Nb<sub>3</sub>Ge [#123], neutral vacant Nb site (Va<sub>Nb</sub>), Nb-rich by r²SCAN -> formation energy -1.10 eV